First-principles data

r2SCAN molecular dynamics predicts that one impact of a neutral 25 eV H atom on monolayer of WS2 (incident along the normal, on a line that passes 0.49 Å from S at the top and 1.42 Å from W 1.6 Å below the top, slab at 0 K) (remark: not checked against measurements; the pseudopotentials make the closest collision's repulsion too low; one trajectory, not a mean) has a kinetic energy retained by the reflected hydrogen of 14.15 eV, an E_f/Ei of the scattered H of 56.6 %, an off-normal exit angle of the reflected H projectile of 61 degrees and a scattering angle of reflected H relative to the incident direction of 119 degrees.